Computed values

crystal	space group	case	functional	electron affinity [eV]
Cd$_2$ZnS$_3$	C2, #5	(1 0 0) surface, film thickness 18.0 Å	PBE0@PBE	3.78